Calculated properties

crystal & symmetry & method & result \\
\hline
orthorhombic BaScAuTe3 & Cmcm, no. 63 & GGA-PBEsol & formation energy -1.13 eV/atom \\
LiCa2AlO4 & I-42m & r2SCAN+D3(BJ)-ATM & hole mass (harmonic mean over directions) 6.391 m_e \\